{"compound": "strontium lanthanum copper silicide (SrLaCuSi3)", "space_group": "No. 69", "method": "DFT (r2SCAN)", "unscreened free-electron (Drude) plasma energy [eV]": 2.60, "minimum unscreened ħω_p over polarizations [eV]": 1.97, "energy of the lowest-lying plasmon [eV]": 13.72, "solar energy absorption of an opaque layer [%]": 56, "visible light transmission (VLT) through a 10 nm film [%]": 29, "hyperbolic bandwidth [eV]": 0.00}
{"compound": "Nb5Ir4Pt intermetallic", "space_group": "No. 123", "method": "DFT (r2SCAN)", "unscreened free-electron (Drude) plasma energy [eV]": 6.81, "minimum unscreened ħω_p over polarizations [eV]": 5.71, "energy of the lowest-lying plasmon [eV]": 13.42, "solar energy absorption of an opaque layer [%]": 36, "visible light transmission (VLT) through a 10 nm film [%]": 14, "hyperbolic bandwidth [eV]": 0.00}
{"compound": "holmium nickel antimonide (HoNiSb2)", "space_group": "No. 129", "method": "DFT (r2SCAN)", "unscreened free-electron (Drude) plasma energy [eV]": 4.36, "minimum unscreened ħω_p over polarizations [eV]": 2.65, "energy of the lowest-lying plasmon [eV]": 16.35, "localised surface plasmon Q factor (−ε1/ε2) for 633 nm light": 0.28, "solar energy absorption of an opaque layer [%]": 39, "visible light transmission (VLT) through a 10 nm film [%]": 37}
{"compound": "strontium gold tin germanide (SrAu2SnGe)", "space_group": "No. 129", "method": "DFT (r2SCAN)", "unscreened free-electron (Drude) plasma energy [eV]": 5.38, "minimum unscreened ħω_p over polarizations [eV]": 5.10, "energy of the lowest-lying plasmon [eV]": 12.42, "localised surface plasmon Q factor (−ε1/ε2) for 633 nm light": 0.18, "solar energy absorption of an opaque layer [%]": 39, "visible light transmission (VLT) through a 10 nm film [%]": 34}
{"compound": "BaCa2Pd intermetallic", "space_group": "No. 63", "method": "DFT (r2SCAN)", "unscreened free-electron (Drude) plasma energy [eV]": 2.31, "minimum unscreened ħω_p over polarizations [eV]": 2.22, "energy of the lowest-lying plasmon [eV]": 8.40, "localised surface plasmon Q factor (−ε1/ε2) for 633 nm light": 0.73, "solar energy absorption of an opaque layer [%]": 40, "visible light transmission (VLT) through a 10 nm film [%]": 50}
{"compound": "HfFePt2 intermetallic", "space_group": "No. 123", "method": "DFT (r2SCAN)", "unscreened free-electron (Drude) plasma energy [eV]": 4.11, "minimum unscreened ħω_p over polarizations [eV]": 3.78, "energy of the lowest-lying plasmon [eV]": 14.29, "solar energy absorption of an opaque layer [%]": 45, "visible light transmission (VLT) through a 10 nm film [%]": 16, "hyperbolic bandwidth [eV]": 0.00}
{"compound": "ZrTiCu2 intermetallic", "space_group": "No. 123", "method": "DFT (r2SCAN)", "unscreened free-electron (Drude) plasma energy [eV]": 3.97, "minimum unscreened ħω_p over polarizations [eV]": 3.03, "energy of the lowest-lying plasmon [eV]": 14.61, "localised surface plasmon Q factor (−ε1/ε2) for 633 nm light": 0.13, "solar energy absorption of an opaque layer [%]": 42, "visible light transmission (VLT) through a 10 nm film [%]": 31}
{"compound": "CaAg2Zn4 intermetallic", "space_group": "No. 139", "method": "DFT (r2SCAN)", "unscreened free-electron (Drude) plasma energy [eV]": 5.45, "minimum unscreened ħω_p over polarizations [eV]": 5.18, "energy of the lowest-lying plasmon [eV]": 10.73, "localised surface plasmon Q factor (−ε1/ε2) for 633 nm light": 0.41, "solar energy absorption of an opaque layer [%]": 32, "visible light transmission (VLT) through a 10 nm film [%]": 28}